Computed values

MgCuInTe3 (space group Cm), (010) slab, 4.4 Å thick film by MS0 (remark: doubtful: it includes the strain energy of another functional's geometry) → surface energy 0.28 J m⁻²
In2AlN3 (space group P-3m1), (11-20) slab, 9.4 Å thick film by CHGNet 0.3.0 (machine-learned potential) → surface energy 0.25 J m⁻²
Pt2B (space group Pnnm), (010) surface, 13.9 Å film by r2SCAN meta-GGA → surface energy 2.06 J m⁻²
silver sulfite (space group P2_1/c), (001) slab, 9.4 Å thick film by r2SCAN meta-GGA → surface energy 0.37 J m⁻²
W2Mo (space group I4/mmm), (101) slab, 11.9 Å thick film by EAM (force field) → surface energy 2.93 J m⁻²
ScPdGa (space group P-62m), (10-10) slab, 18.9 Å thick film by r2SCAN meta-GGA → surface energy 1.70 J m⁻²
FePdNi3 (space group P-1), (100) slab, 8.2 Å thick film by HSE06 hybrid DFT (remark: doubtful: it includes the strain energy of another functional's geometry) → surface energy 1.71 J m⁻²
CaMgAg5 (space group I-4m2), (100) slab, 7.1 Å thick film by GGA-PBEsol → surface energy 1.07 J m⁻²
Zr4In2N (space group I4_1/amd), (110) slab, 7.8 Å thick film by r²SCAN+D3(BJ)-ATM+SOC (remark: doubtful: it includes the strain energy of another functional's geometry) → surface energy 2.06 J m⁻²
MnFe2Ni (space group P3m1), (11-20) slab, 6.1 Å thick film by HSE12s (remark: doubtful: it includes the strain energy of another functional's geometry) → surface energy 0.91 J m⁻²
Ag4Al3 (space group R-3m), (11-20) slab, 7.2 Å thick film by GGA-PBEsol → surface energy 1.14 J m⁻²
Ta2CN (space group P3m1), (11-20) surface, 9.7 Å film by r2SCAN meta-GGA → surface energy 1.61 J m⁻²
In2AlPSb2 (space group I-4m2), (100) surface, 8.8 Å film by r2SCAN meta-GGA → surface energy 0.55 J m⁻²
Co2NiB (space group I-4), (110) surface, 11.8 Å film by r2SCAN meta-GGA (remark: doubtful: the cells may differ in a second way, such as a distortion that only some of them made, so their differences needn't come from the stated change) → surface energy 2.30 J m⁻²
Nb3WC4 (space group R-3m), (11-20) slab, 6.3 Å thick film by HSE12 (remark: doubtful: it includes the strain energy of another functional's geometry) → surface energy 3.13 J m⁻²
MnFeAl4 (space group P4/mmm), (101) slab, 5.6 Å thick film by SevenNet-l3i5 (machine-learned potential) → surface energy 1.72 J m⁻²
Sc3RhAl3Si2 (space group P-62m), (10-10) slab, 5.7 Å thick film by HSE06 hybrid DFT (remark: doubtful: it includes the strain energy of another functional's geometry) → surface energy 1.64 J m⁻²
Rb2LiRhBr6 (space group P-3m1), (10-10) slab, 18.9 Å thick film by HSE12s+SOC (remark: doubtful: it includes the strain energy of another functional's geometry) → surface energy 0.09 J m⁻²
orthorhombic perovskite YbVO3, (001) slab, 7.8 Å thick film by GGA-PBEsol → surface energy 1.34 J m⁻²
Co4PdNi (space group Amm2), (010) surface, 7.6 Å film by PET-OMat-S (machine-learned potential) → surface energy 2.16 J m⁻²
BaZn (space group P6_3/mmc), (10-10) slab, 12.0 Å thick film by AM05 (remark: doubtful: it includes the strain energy of another functional's geometry) → surface energy 0.83 J m⁻²
Y4SeS2 (space group R-3m), (11-20) slab, 7.7 Å thick film by GGA-PBEsol → surface energy 1.14 J m⁻²
Ca2Ni (space group Cmcm), (100) surface, 8.3 Å film by HSE06 hybrid DFT (remark: doubtful: it includes the strain energy of another functional's geometry) → surface energy 0.66 J m⁻²
Tl3SeF (space group P21/m), (010) surface, 6.3 Å film by r2SCAN meta-GGA → surface energy 0.23 J m⁻²
Fr5HF4 (space group I4/m), (110) surface, 13.7 Å film by HSE12+SOC (remark: doubtful: it includes the strain energy of another functional's geometry) → surface energy 0.16 J m⁻²
Ti2Ta (space group P6/mmm), (10-11) slab, 9.1 Å thick film by r2SCAN meta-GGA (remark: doubtful: the cells may differ in a second way, such as a distortion that only some of them made, so their differences needn't come from the stated change) → surface energy 2.25 J m⁻²
TiCoAl2 (space group R3m), (11-20) slab, 4.3 Å thick film by GGA-PBEsol → surface energy 1.60 J m⁻²
Y3ScAg2 (space group P4/mmm), (101) slab, 6.8 Å thick film by PET-OMat-S (machine-learned potential) → surface energy 0.93 J m⁻²
Ni2AuCu (space group I-4m2), (100) slab, 7.3 Å thick film by BEEF-vdW (remark: doubtful: it includes the strain energy of another functional's geometry) → surface energy 1.51 J m⁻²
RuPS (space group P21/c), (100) surface, 10.7 Å film by HSE06 hybrid DFT → surface energy 1.39 J m⁻²
Hf4PdCu (space group P4/mmm), (110) surface, 11.2 Å film by HSEsol (remark: doubtful: it includes the strain energy of another functional's geometry) → surface energy 2.06 J m⁻²
Hf4AlP (space group I422), (100) slab, 6.5 Å thick film by DFT-LDA (remark: doubtful: it includes the strain energy of another functional's geometry) → surface energy 2.69 J m⁻²